Ca2MgSn2S5 (R-3m) | r2SCAN+rVV10 | net moment 0.00 μB/atom
NaCa2YO4 (I41/amd) | r2SCAN | net moment 0.00 μB/atom